Within HSE, an iron atom occupying a gallium lattice site paired with a vacant nitrogen site in wurtzite gallium nitride (space group P6₃mc) (charge +1, spin 5/2, about Cs symmetry, nucleus: Ga with 4 N at 1.94 to 1.95 Å, 3.19 Å from the atom with the most spin, mean of 2 alike) (remark: the isotropic part lacks core polarization) is found to have a principal ⁶⁹Ga hyperfine value (smallest in size) of 6.52 MHz, a principal ⁶⁹Ga hyperfine value (middle in size) of 7.21 MHz and a principal ⁶⁹Ga hyperfine value (largest in size) of 10.6 MHz. Within HSE, an iron atom occupying a gallium lattice site in monoclinic IGZO (InGaZnO₄) (space group P2/m) (Ga and Zn ordered in rows, charge +1, spin 2, about Cs symmetry, nucleus: Ga with 5 O at 1.87 to 2.15 Å, 3.32 Å from the atom with the most spin, mean of 2 alike) (remark: the isotropic part lacks core polarization) is found to have a principal ⁶⁹Ga hyperfine value (smallest in size) of 6.42 MHz, a principal ⁶⁹Ga hyperfine value (middle in size) of 7.07 MHz and a principal ⁶⁹Ga hyperfine value (largest in size) of 9.39 MHz. Interstitial carbon in monoclinic gallium oxide (charge +3, spin 1/2, about Cs symmetry, nucleus: Ga with 4 O at 1.79 to 1.97 Å, 2.4 Å from the atom with the most spin, mean of 2 alike) was studied in HSE (remark: this charge is never the stable one; the isotropic part lacks core polarization), where its principal ⁶⁹Ga hyperfine value (smallest in size) equals -38.9 MHz, its principal ⁶⁹Ga hyperfine value (middle in size) equals -49.9 MHz and its principal ⁶⁹Ga hyperfine value (largest in size) equals -51.4 MHz.